At the PBEsol+DMFT level, Cu2Sr3O5 in Immm (remark: doubtful: the run may have ended in a false, metastable or unconverged electronic or spin state) shows a largest lasting moment of a d shell in the paramagnet of 0.389 μB, a largest instantaneous moment of a d shell of 0.825 μB and a mass enhancement of the quasiparticles of 3.178. At the PBEsol+DMFT level, V2MoSi in P42/mmc shows a largest lasting moment of a d shell in the paramagnet of 0.144 μB, a largest instantaneous moment of a d shell of 1.857 μB and a mass enhancement of the quasiparticles of 1.215. At the PBEsol+DMFT level, AlIrFe6 in C2/m shows a largest lasting moment of a d shell in the paramagnet of 2.176 μB and a largest instantaneous moment of a d shell of 2.555 μB. According to PBEsol+DMFT, the (100) Pt8Ti surface in I4/mmm (4.1 Å film) has a largest lasting moment of a d shell in the paramagnet of 0.088 μB, a largest instantaneous moment of a d shell of 1.528 μB and a mass enhancement of the quasiparticles of 1.009. At the PBEsol+DMFT level, the (001) Pt2Ru surface in I4/mmm (5.8 Å film) shows a largest lasting moment of a d shell in the paramagnet of 0.368 μB, a largest instantaneous moment of a d shell of 1.627 μB and a mass enhancement of the quasiparticles of 1.196. At the PBEsol+DMFT level, Ni4PtCo2Mn in P-4m2 shows a largest lasting moment of a d shell in the paramagnet of 3.117 μB and a largest instantaneous moment of a d shell of 3.396 μB. At the PBEsol+DMFT level, rhombohedral MoB2 shows a largest lasting moment of a d shell in the paramagnet of 0.026 μB and a largest instantaneous moment of a d shell of 1.720 μB. At the PBEsol+DMFT level, TiMn2S4 in C2/m shows a largest lasting moment of a d shell in the paramagnet of 2.992 μB and a largest instantaneous moment of a d shell of 3.304 μB. At the PBEsol+DMFT level, ordered Fe2CoSn0.5Si0.5 in P-4m2 shows a largest lasting moment of a d shell in the paramagnet of 2.455 μB and a largest instantaneous moment of a d shell of 2.671 μB. At the PBEsol+DMFT level, a (100) film of MnKF3 (about 9 Å thick, with Cl for the outermost F) shows a largest lasting moment of a d shell in the paramagnet of 4.913 μB and a largest instantaneous moment of a d shell of 4.921 μB. According to PBEsol+DMFT, CrTa2S6 in P-31m has a largest lasting moment of a d shell in the paramagnet of 2.569 μB and a largest instantaneous moment of a d shell of 2.953 μB. At the PBEsol+DMFT level, Mn2FeS4 in Cm shows a largest lasting moment of a d shell in the paramagnet of 3.837 μB and a largest instantaneous moment of a d shell of 3.970 μB. According to PBEsol+DMFT, PtFe7 in Im-3m has a largest lasting moment of a d shell in the paramagnet of 2.280 μB and a largest instantaneous moment of a d shell of 2.606 μB. According to PBEsol+DMFT, FeSeO4 in Pmn21 (remark: not the ground state) has a largest lasting moment of a d shell in the paramagnet of 3.861 μB and a largest instantaneous moment of a d shell of 3.881 μB. According to PBEsol+DMFT, the (110) surface of TiFeIrGa in F-43m (6.3 Å film) has a largest lasting moment of a d shell in the paramagnet of 1.605 μB, a largest instantaneous moment of a d shell of 2.262 μB and a mass enhancement of the quasiparticles of 2.221. According to PBEsol+DMFT, substitutional Zn on the Si site (Zn_Si) in Ni3Mn2Si in P63/mmc (1 in 6) has a largest lasting moment of a d shell in the paramagnet of 3.651 μB and a largest instantaneous moment of a d shell of 3.785 μB. According to PBEsol+DMFT, the (001) CoRh4 surface in C2/m (11.2 Å film) has a largest lasting moment of a d shell in the paramagnet of 0.937 μB, a largest instantaneous moment of a d shell of 1.722 μB and a mass enhancement of the quasiparticles of 1.662. At the PBEsol+DMFT level, CoFe4Sb4 in I4/m shows a largest lasting moment of a d shell in the paramagnet of 1.110 μB, a largest instantaneous moment of a d shell of 2.027 μB and a mass enhancement of the quasiparticles of 2.342. At the PBEsol+DMFT level, Ni6PtPdMn4 in C2/m shows a largest lasting moment of a d shell in the paramagnet of 3.665 μB and a largest instantaneous moment of a d shell of 3.801 μB. According to PBEsol+DMFT, substitutional Li on the Ga site (Li_Ga) in Ga2TiHf2 in P4/mbm (1 in 12) has a largest lasting moment of a d shell in the paramagnet of 0.701 μB and a largest instantaneous moment of a d shell of 1.731 μB. According to PBEsol+DMFT, perovskite YTiO3 in Pnma has a largest lasting moment of a d shell in the paramagnet of 0.878 μB and a largest instantaneous moment of a d shell of 1.333 μB. According to PBEsol+DMFT, GaPd6Cr in P4/mmm has a largest lasting moment of a d shell in the paramagnet of 4.011 μB and a largest instantaneous moment of a d shell of 4.157 μB. At the PBEsol+DMFT level, AlZnFe2 in P4/mmm shows a largest lasting moment of a d shell in the paramagnet of 1.802 μB and a largest instantaneous moment of a d shell of 2.282 μB. According to PBEsol+DMFT, NbCaSi2O7 in C2 has a largest lasting moment of a d shell in the paramagnet of 0.933 μB and a largest instantaneous moment of a d shell of 1.480 μB. At the PBEsol+DMFT level, the (10-10) Al5V surface in P6322 (12.6 Å film) shows a largest lasting moment of a d shell in the paramagnet of 3.099 μB and a largest instantaneous moment of a d shell of 3.368 μB. At the PBEsol+DMFT level, the (100) surface of Ni3Ge in I4/mmm (3.6 Å film) shows a largest lasting moment of a d shell in the paramagnet of 0.447 μB, a largest instantaneous moment of a d shell of 1.013 μB and a mass enhancement of the quasiparticles of 2.112. According to PBEsol+DMFT, substitutional Lu on the Sc site (Lu_Sc) in Cu2ScO4 in C2/c (1 in 4) (remark: doubtful: the cells may differ in a second way, such as a distortion that only some of them made, so their differences needn't come from the stated change) has a largest lasting moment of a d shell in the paramagnet of 0.650 μB and a largest instantaneous moment of a d shell of 0.898 μB. At the PBEsol+DMFT level, Zn substituting for Ga (site 2 of 2) in VFe4Ga3 in I4/mmm (1 in 15) shows a largest lasting moment of a d shell in the paramagnet of 0.518 μB and a largest instantaneous moment of a d shell of 1.778 μB. According to PBEsol+DMFT, MnCu5Ge2 in Amm2 (remark: not the ground state) has a largest lasting moment of a d shell in the paramagnet of 3.154 μB and a largest instantaneous moment of a d shell of 3.369 μB. According to PBEsol+DMFT, substitutional Sc on the Ti site (Sc_Ti) in AlPtMnTi in F-43m (1 in 8) has a largest lasting moment of a d shell in the paramagnet of 0.476 μB and a largest instantaneous moment of a d shell of 1.811 μB. At the PBEsol+DMFT level, substitutional Al on the Ni site (Al_Ni) in ZrNiGeAs in P4/nmm (1 in 8) shows a largest lasting moment of a d shell in the paramagnet of 0.078 μB and a largest instantaneous moment of a d shell of 0.964 μB. At the PBEsol+DMFT level, Co2Pt in I4/mmm shows a largest lasting moment of a d shell in the paramagnet of 1.040 μB, a largest instantaneous moment of a d shell of 1.711 μB and a mass enhancement of the quasiparticles of 2.631.